At the r2SCAN+rVV10 shifted to the HSE06 gap level, AuHI [Fmmm] shows a computed onset above band gap of 0.85 eV, an onset of direct absorption at 10 per μm of 3.22 eV, a direct absorption at 589 nm of 0.00 per μm and an efficiency of an ideal solar cell 0.5 μm thick by direct absorption of 2.9 %.
According to r2SCAN shifted to the HSE06 gap with spin–orbit coupling, HgZnTe2 [I-42d] has a computed onset above band gap of 0.00 eV, an onset of direct absorption at 10 per μm of 2.20 eV, a direct absorption at 589 nm of 5.4 per μm and an efficiency of an ideal solar cell 0.5 μm thick by direct absorption of 22.4 %.
According to r2SCAN shifted to the HSE06 gap with spin–orbit coupling, AcMgPbI [R-3m] has a computed onset above band gap of 0.56 eV, an onset of direct absorption at 10 per μm of 1.44 eV, a direct absorption at 589 nm of 32 per μm and an efficiency of an ideal solar cell 0.5 μm thick by direct absorption of 13.3 %.
At the r2SCAN+U+rVV10 shifted to the HSE06 gap level, K2TlTiBr6 [P-1] shows a computed onset above band gap of 0.28 eV, an onset of direct absorption at 10 per μm of 3.97 eV, a direct absorption at 589 nm of 0.00 per μm and an efficiency of an ideal solar cell 0.5 μm thick by direct absorption of 4.3 %.
At the r2SCAN+rVV10 shifted to the HSE06 gap level, C13H11NO4 [P-1] shows a computed onset above band gap of 0.05 eV, an onset of direct absorption at 10 per μm of 2.99 eV, a direct absorption at 589 nm of 0.00 per μm and an efficiency of an ideal solar cell 0.5 μm thick by direct absorption of 4.2 %.
According to r2SCAN shifted to the HSE06 gap, AcPdRuO6 [P-31c] has a computed onset above band gap of 0.02 eV, an onset of direct absorption at 10 per μm of 2.80 eV, a direct absorption at 589 nm of 0.00 per μm and an efficiency of an ideal solar cell 0.5 μm thick by direct absorption of 11.8 %.
According to r2SCAN+rVV10 shifted to the HSE06 gap, GaPTeSe3 [P1] has a computed onset above band gap of 0.77 eV, an onset of direct absorption at 10 per μm of 2.75 eV, a direct absorption at 589 nm of 0.043 per μm and an efficiency of an ideal solar cell 0.5 μm thick by direct absorption of 10.6 %.
At the r2SCAN+U shifted to the HSE06 gap level, MgNi2O4 [Cm] shows a computed onset above band gap of 0.58 eV, an onset of direct absorption at 10 per μm of 1.91 eV, a direct absorption at 589 nm of 16 per μm and an efficiency of an ideal solar cell 0.5 μm thick by direct absorption of 16.3 %.
According to r2SCAN+rVV10 shifted to the HSE06 gap, chalcopyrite cadmium germanium arsenide has a computed onset above band gap of 0.24 eV, an onset of direct absorption at 10 per μm of 1.89 eV, a direct absorption at 589 nm of 29 per μm and an efficiency of an ideal solar cell 0.5 μm thick by direct absorption of 14.1 %.
According to r2SCAN shifted to the HSE06 gap, K2AgAuH6 [I4/mmm] has a computed onset above band gap of 0.05 eV, an onset of direct absorption at 10 per μm of 2.44 eV, a direct absorption at 589 nm of 0.00 per μm and an efficiency of an ideal solar cell 0.5 μm thick by direct absorption of 15.7 %.
According to r2SCAN+rVV10 shifted to the HSE06 gap, C6H16Br4CuN2 [P-1] has a computed onset above band gap of 0.00 eV, an onset of direct absorption at 10 per μm of 3.10 eV, a direct absorption at 589 nm of 0.00 per μm and an efficiency of an ideal solar cell 0.5 μm thick by direct absorption of 15.7 %.
At the r2SCAN shifted to the HSE06 gap with spin–orbit coupling level, Cd3ZnTe4 [I-42m] shows a computed onset above band gap of 0.18 eV, an onset of direct absorption at 10 per μm of 2.68 eV, a direct absorption at 589 nm of 4.5 per μm and an efficiency of an ideal solar cell 0.5 μm thick by direct absorption of 28.2 %.
At the r2SCAN+rVV10 shifted to the HSE06 gap level, C32H30S2 [P-1] shows a computed onset above band gap of 0.02 eV, an onset of direct absorption at 10 per μm of 2.84 eV, a direct absorption at 589 nm of 0.00 per μm and an efficiency of an ideal solar cell 0.5 μm thick by direct absorption of 4.7 %.
At the r2SCAN shifted to the HSE06 gap level, 6H-zinc selenide shows a computed onset above band gap of 0.03 eV, an onset of direct absorption at 10 per μm of 3.79 eV, a direct absorption at 589 nm of 0.00 per μm and an efficiency of an ideal solar cell 0.5 μm thick by direct absorption of 12.8 %.
At the r2SCAN shifted to the HSE06 gap level, K3RuO4F [I4/mcm] shows a computed onset above band gap of 0.09 eV, an onset of direct absorption at 10 per μm of 2.82 eV, a direct absorption at 589 nm of 0.00 per μm and an efficiency of an ideal solar cell 0.5 μm thick by direct absorption of 3.5 %.
According to r2SCAN shifted to the HSE06 gap, EuTiO3Br [C2/m] has a computed onset above band gap of 0.02 eV, an onset of direct absorption at 10 per μm of 2.76 eV, a direct absorption at 589 nm of 0.00 per μm and an efficiency of an ideal solar cell 0.5 μm thick by direct absorption of 10.1 %.